Ru (0001), bare, reaction Hf(NMe2)4 → C8H23HfN4* + H* (by C-H scission; Hf(NMe2)4 = tetrakis(dimethylamido)hafnium) at a full inhibitor layer of CF3C2H4SH (bound by CF3C2H4SH → C3H4SF3* + ½ H2; 5.7 per nm²), less one molecule per cell,, 1.57 nm² cell / r2SCAN+rVV10 (remark: an unconfirmed saddle; the reference layer relaxed to a lower form) / partial charge of the reacting Ru atom at the transition state from Bader analysis: 0.01 e / partial charge of the reacting C atom at the transition state from Bader analysis: 0.59 e / partial charge of the reacting H atom at the transition state from Bader analysis: -0.20 e